DFT results

electron-attachment-induced fragmentation of vapor-phase GeFCl3 into GeFCl2⁻ and neutral Cl by B2GP-PLYP-D3(BJ)//ωB97X-D3(BJ) (remark: not checked against measurements) -> thermochemical threshold energy at 0 K 0.04 eV
an O vacancy with added F near the interface of amorphous SiO2 on amorphous InGaZnO4 (model 2), 0.5 Å into the amorphous InGaZnO4 from interface 2 by HSE06 hybrid DFT (remark: one site in one model; not checked against measurements) -> binding energy (positive if bound) relative to a free F atom (charge +1 before and after) 6.72 eV
alpha-Al2O3 (space group R-3c), aluminum-site strontium (SrAl), growth conditions chosen to minimise the dopant's formation energy, chemical potentials of -5.92 eV (Sr) and -6.62 eV (Al) referenced to the elements by r2SCAN with HSE06 band edges (remark: not converged with the cell's size; not checked against measurements) -> formation energy with Fermi level at valence band top (charge -1) 8.02 eV, formation energy with Fermi level in mid gap 3.97 eV
amorphous HfO2 with 6.7×10¹⁴ OH/cm², reaction [I]* + Hf(NMe2)4 → NMe2* + [I]Hf(NMe2)3 (Hf(NMe2)4 = tetrakis(dimethylamido)hafnium) at a full inhibitor layer of iodoethane (bound by EtI → C2H5* + I*; 1.7 per nm²), 1.19 nm² surface unit cell by HSE06-D3(BJ)//r2SCAN+rVV10 (remark: not checked against measurements; one patch of a glass that a learned potential made; other bonds change too) -> reaction energy (from the separated reactants to the separated products) -0.68 eV
Ta(110) with 3.3 Cl per nm² on its terrace, etch step *TaCl + *Cl → TaCl2(g) (the Ta is an adatom, and takes Cl from the terrace), 1.23 nm² cell by transition-state theory on RPBE//r2SCAN+rVV10 (remark: not checked against measurements; the products lie above the transition state) -> log10 of the rate constant of crossing the barrier in s⁻¹ (25 °C) 8.5, log10 of the rate constant of crossing the barrier in s⁻¹ (250 °C) 10.5, log10 of the rate constant of crossing the barrier in s⁻¹ (600 °C) 11.5
F_O in amorphous In-Ga oxide (In:Ga = 1:1), O site, first shell in the undefected cell: 2 Ga at 1.82, 2.01 Å + 2 In at 2.16, 2.20 Å by HSE06 hybrid DFT (remark: a learned potential made the glass; not checked against measurements; one site in one model) -> transition level below conduction band (+1/-1) -1.02 eV
a shorted capacitor of polar (Pca21) ZrO2 (001) between RhAl(110) electrodes, 8 cation planes thick, CsCl-type RhAl strained to fit the film, abrupt single-domain model, polarization counted from cubic fluorite, planes counted from the interface that the polarization points away from by r2SCAN+rVV10 (remark: not checked against measurements) -> density of states at the Fermi level in cation plane 1 0.051 per eV per cation, density of states at the Fermi level in cation plane 2 0.0022 per eV per cation, density of states at the Fermi level in cation plane 3 0.00014 per eV per cation, density of states at the Fermi level in cation plane 4 1.3e-05 per eV per cation, density of states at the Fermi level in cation plane 5 2.8e-05 per eV per cation, density of states at the Fermi level in cation plane 6 0.00036 per eV per cation
bare Mo(110) slab, surface Mo atom (bonded to 10 Mo, and to Cl of the adsorbate; 0.1 Å above the adsorbate-free surface's top heavy atom) beside intact adsorbed HCl, surface coverage 0.89 nm⁻² by r2SCAN ΔSCF on r2SCAN+rVV10 geometries (remark: at best metastable, as a reacted form is lower) -> core-level Mo 3d5/2 binding energy (from the Fermi level, calibrated to one measured line) 227.77 eV, core-level Mo 3d5/2 binding-energy shift (relative to the substrate's own line) -0.12 eV, initial-state part of the Mo 3d5/2 shift (relative to the substrate's own line) 0.03 eV, final-state (screening) part of the Mo 3d5/2 shift (relative to the substrate's own line) -0.15 eV
gas-phase reaction CoCp(cod) + H2 → CoH(cod) + CpH, cod: 1,5-cyclooctadiene by ωB97M-V//PBE0-D3(BJ) (remark: not checked against measurements; unsure, as CCSD(T) disagrees; a ground state's spin is unsure) -> reaction enthalpy at 298 K 194.2 kJ/mol, Gibbs energy of reaction at 298 K and 1 bar 164 kJ/mol, Gibbs energy of reaction at 500 K and 1 bar 144 kJ/mol, Gibbs energy of reaction at 700 K and 1 bar 125 kJ/mol
decomposition of surface-bound CH3C(CH)NCHC to surface-bound CH3C(CH)N and CHC on silicon-terminated CoSi2(111) by RPBE//rev-vdW-DF2 -> activation barrier from the adsorbed reactant 1.32 eV
orthorhombic Ca2In (space group Pnma), r²SCAN geometry, b < a < c setting by LAK -> ballistic conductance per area (across the (001) plane) 0.150 ×10¹⁵ S/m², ballistic conductance per area (across the (100) plane) 0.212 ×10¹⁵ S/m², ballistic conductance per area (across the (010) plane) 0.243 ×10¹⁵ S/m², ballistic conductance per area (across the (110) plane) 0.226 ×10¹⁵ S/m², ballistic conductance per area (across the (101) plane) 0.188 ×10¹⁵ S/m², ballistic conductance per area (across the (011) plane) 0.222 ×10¹⁵ S/m²
tetragonal TiAl (space group P4/mmm), L10 structure, in tension along [001], other stresses relaxed by DFT (PBEsol) (remark: past the first instability in r2SCAN) -> true tensile stress (at 20% tensile strain) 22.6 GPa, true tensile stress (at 22.5% tensile strain) 24.8 GPa, true tensile stress (at 25% tensile strain) 26.5 GPa, true tensile stress (at 27.5% tensile strain) 27.8 GPa, true tensile stress (at 30% tensile strain) 28.8 GPa, true tensile stress (at 32.5% tensile strain) 29.5 GPa
bare AlN(10-10), C atom (in CH3; bonded to 3 H, and to Al of the surface) of reacted AlMe3 (split into C2H6Al (on Al and N) and CH3 (on Al)), coverage 1.08 per nm² by r2SCAN ΔSCF on r2SCAN+rVV10 geometries (remark: not checked against measurements; other products may be lower) -> core-level C 1s binding-energy shift (relative to C bonded to 3 H and Al in gaseous AlMe3) -1.69 eV, initial-state part of the C 1s shift (relative to C bonded to 3 H and Al in gaseous AlMe3) -0.26 eV, final-state (screening) part of the C 1s shift (relative to C bonded to 3 H and Al in gaseous AlMe3) -1.43 eV
N2H4 adsorbed on bare θ-TaN(0001), ending in Ta, coverage 1.12 per nm², intact by r2SCAN+rVV10 (remark: the surface is metastable, as it has a lower form; at best metastable, as a reacted form is lower in r2SCAN+rVV10) -> net Bader charge on the adsorbate 0.00 e, work function change on adsorption -1.58 eV
reaction Ru(C6H6)(tmm)* + O* → Ru(CH2C(CH)CH2)(C6H6)* + OH* on Ru(0001), tmm: trimethylenemethane by rev-vdW-DF2 (remark: this method puts whole depositions too far uphill) -> reaction energy (each species adsorbed separately) -1.86 eV
beta-Ga2O3 (space group C2/m), sodium interstitial (Na_i), under the most favourable growth conditions for the dopant, Δμ_Na = -1.34 eV relative to the elemental phase by r2SCAN with HSE06 band edges + a hydrogenic model with r2SCAN's band mass (remark: a lower state may be missing; not checked against measurements) -> formation energy with Fermi level at valence band top (charge 0) 3.62 eV
amorphous Si3N4 with 4.3×10¹⁴ cm⁻² NH2 and 4.3×10¹⁴ cm⁻² NH, inhibitor layer of (3-aminopropyl)triethoxysilane (bound by APTES → SiC9H22NO3* + H*, opening a bond of the surface), supercell area 1.16 nm², surface density 0.9 molecules per nm² by r2SCAN+rVV10 (remark: one patch of a glass that a learned potential made; sensitive to the site; the slab has a lower form; this layer may not form) -> highest occupied level of the slab (relative to vacuum) -4.24 eV, lowest unoccupied level of the slab (relative to vacuum) -0.66 eV
neutral He atom interacting with a neutral Ca atom in vacuum, lowest-energy state found, classical scattering from the repulsive branch, as a function of c.m. collision energy by scalar-relativistic PBE0 (remark: not checked against measurements) -> momentum-transfer cross section (at 100 eV) 1.31 Å², momentum-transfer cross section (at 300 eV) 0.585 Å², momentum-transfer cross section (at 1000 eV) 0.207 Å², momentum-transfer cross section (at 3000 eV) 0.0619 Å²
TiBr4 adsorbed on α-cristobalite SiO2(101) with 4.9 single silanols per nm², coverage 0.61 per nm², intact by r2SCAN+rVV10 (remark: this method missed its lab check) -> adsorption energy (negative if bound) -0.68 eV
amorphous In-Ga-Zn-O (In:Ga:Zn = 2:1:1), O atom (bonded to 2 In and 1 Ga at 1.80 to 2.20 Å), non-defective cell, melt-quench realization 2 by LAK on r2SCAN geometries (remark: such values missed their lab check; a learned potential made the glass) -> quadrupole coupling C_Q of ¹⁷O 4.34 MHz
a-InGaZnO4 obtained at a quenching rate of 270 K ps⁻¹, O atom (bonded to 1 Ga and 3 Zn at 1.89 to 2.04 Å), non-defective cell, melt-quench realization 4 by r2SCAN with semicore states (remark: such values missed their lab check; a learned potential made the glass) -> quadrupole coupling C_Q of ¹⁷O -2.08 MHz
Al adatom on Al-terminated Cmmm Al2Ti(001), most stable ideal termination, axes chosen so that a < b by RPBE + transition-state theory with r2SCAN vibrations (remark: the same calculation in r2SCAN missed its lab check on pure metals' adatoms; this ideal face wouldn't be stable in equilibrium) -> log10 of the defect's own diffusion coefficient in cm²/s at 300 °C (along [100]) -6.8
gas-phase reaction Al(CH3)3 + Si(NH2)(OSiH3)3 → Al(CH3)2(NH2) + Si(CH3)(OSiH3)3, second reactant: a molecular model of an amino group on oxide; surface modeled: silicon oxynitride by transition-state theory with Eckart tunneling on ωB97M-V//ωB97X-D3(BJ) (remark: not checked against measurements) -> log10 of the reaction probability per collision (100 °C, high-pressure limit) -12.1, log10 of the reaction probability per collision (200 °C, high-pressure limit) -11.3, log10 of the reaction probability per collision (300 °C, high-pressure limit) -10.7, log10 of the reaction probability per collision (400 °C, high-pressure limit) -10.3
hydroxylated rutile SnO2(110), with 4.7 terminal OH and 4.7 bridging OH per nm², after replacing 9.3 OH per nm² by F, reaction OH(surface) + HF(g) → F(surface) + H2O(g), surface unit cell of 1.29 nm² by HSE06//r2SCAN+rVV10 (remark: not checked against measurements; sensitive to the slab's thickness) -> mean reaction energy (from zero up to this coverage) -0.03 eV, mean reaction energy (from 7.0 per nm² up to this coverage) 0.23 eV
gas-phase dissociative ionization e⁻ + Al(nBu)Cl2 → AlCl2 + nBu⁺ (rearranged) + 2 e⁻ by CCSD(T)//ωB97X-D3(BJ) (remark: not checked against measurements) -> thermochemical threshold energy at 0 K 10.57 eV
GaMe3 adsorbed on Si(111), with one H on each top Si atom, molecular adsorption, coverage 0.87 nm⁻² by ωB97M-V//r2SCAN+rVV10 (remark: not checked against measurements) -> adsorption energy (negative if bound) -0.40 eV
ZrP2 (space group Pnma), r2SCAN structure, axes b < a < c by HSE06 + Boltzmann transport with a constant relaxation time (remark: the same calculation in r2SCAN missed its lab check on Hall coefficients for a constant mean free path; the mean Hall coefficient's sign depends on the scattering that is assumed; so anisotropic that a polycrystal's value can lie far from the mean) -> ordinary weak-field Hall coefficient at 295 K (negative if electron-like) (field along a) 35.7 ×10⁻¹⁰ m³/C, ordinary weak-field Hall coefficient at 295 K (negative if electron-like) (field along b) -22.9 ×10⁻¹⁰ m³/C, ordinary weak-field Hall coefficient at 295 K (negative if electron-like) (field along c) 11.2 ×10⁻¹⁰ m³/C, ordinary weak-field Hall coefficient at 295 K (negative if electron-like) (averaged over directions) 7.99 ×10⁻¹⁰ m³/C
aqueous [CrCl2(OH)(H2O)3], octahedral, quartet by B3LYP-D4/C-PCM with no outer waters -> bond length from Cr to Cl 2.353 Å, bond length from Cr to hydroxide 1.878 Å, shortest bond length from Cr to water 2.054 Å, longest bond length from Cr to water 2.113 Å
C(0001) (graphite), one impact of a neutral 14 eV Ar atom, incident axis tilted 60° from the surface normal, two top-layer C atoms 1.38 and 1.31 Å off axis, slab T = 0 K by PBEsol molecular dynamics (remark: not checked against measurements; one trajectory, not a mean) -> greatest depth of the Ar (below the host's highest atom, negative above it) -1.88 Å, greatest recoil energy of any of the slab's atoms 0.67 eV
neutral Na atom interacting with a neutral Al atom in vacuum, pair energy minus the sum of the isolated-atom energies, lowest state found by scalar-relativistic PBE0 (remark: not checked against measurements) -> interaction energy (1.4 Å apart) 9.053 eV, interaction energy (1.5 Å apart) 6.816 eV, interaction energy (1.6 Å apart) 5.161 eV, interaction energy (1.8 Å apart) 2.914 eV, interaction energy (2 Å apart) 1.504 eV, interaction energy (2.2 Å apart) 0.468 eV
aqueous cleavage of the Ge-O bond of GeH2(GeH3)-OH (a cluster model of germanium) by HF with H3O⁺, reactants plus 3 explicit H2O, preformed etchant complex conc. 1 M, associative mechanism by ωB97M-V/SMD//B3LYP-D4 (remark: this method missed its lab check) -> electronic energy of the reactant complex relative to the separated reactants -49.0 kJ/mol, electronic energy of the first transition state relative to the separated reactants (Ge-F forms and H transfer) -42.5 kJ/mol, electronic energy of the intermediate relative to the separated reactants (adduct) -59.5 kJ/mol, electronic energy of the product complex relative to the separated reactants -65.4 kJ/mol
gaseous TaHF, name: fluorohydridotantalum by ωB97M-V//ωB97X-D3(BJ) (remark: a ground state's spin is unsure) -> ground-state spin multiplicity 4